Computed values

With PBEsol, we obtain for Nb18Mo2O51 (space group C2/m) a ΔE$_f$ of -2.58 eV per atom.
Calculations on MgZn2Te2Se (space group P3m1) with r2SCAN+rVV10 yield a ΔE$_f$ of -0.83 eV per atom.
With r2SCAN, we obtain for IrTe$_2$ (space group No. 205) a ΔE$_f$ of -0.26 eV per atom.
With r2SCAN, we obtain for CoNi$_3$Pt$_2$ (space group No. 10) a ΔE$_f$ of -0.09 eV per atom.
With r2SCAN, we obtain for CrIrAu (space group No. 129) a ΔE$_f$ of -0.08 eV per atom.
Calculations on wurtzite AlAs with r2SCAN+rVV10 yield a ΔE$_f$ of -0.60 eV per atom. In experiments on AlAs (F-43m), the formation enthalpy is -29 kcal/mol.
With r2SCAN+rVV10, we obtain for orthorhombic OsB2 (space group Pmmn) a ΔE$_f$ of -0.23 eV per atom.
With r2SCAN, we obtain for Cs$_2$LaSmS$_4$ (space group No. 51) a ΔE$_f$ of -2.15 eV per atom.
With r2SCAN, we obtain for CoNi2OsIr4Pt2 (space group P4/mmm) a ΔE$_f$ of -0.04 eV per atom.
Calculations on TiCuH (space group No. 129) with r2SCAN+rVV10 yield a ΔE$_f$ of -0.31 eV per atom.
Calculations on Ca2MoO4 (space group Pbam) with HSE06 yield a ΔE$_f$ of -2.58 eV per atom.
Calculations on HfGa2Al (space group P-3m1) with r2SCAN yield a ΔE$_f$ of -0.38 eV per atom.
With r2SCAN, we obtain for Y$_4$GaTe$_3$ (space group No. 194) a ΔE$_f$ of -1.33 eV per atom.
With HSE06, we obtain for Ba$_3$SrCa$_2$Mo$_2$O$_{12}$ (space group No. 115) a ΔE$_f$ of -2.70 eV per atom.
Calculations on La$_3$Sc$_2$Al$_3$O$_{12}$ (space group No. 230) with r2SCAN yield a ΔE$_f$ of -3.65 eV per atom.
With r2SCAN, we obtain for NaMgCd$_3$InO$_6$ (space group No. 5) a ΔE$_f$ of -1.72 eV per atom.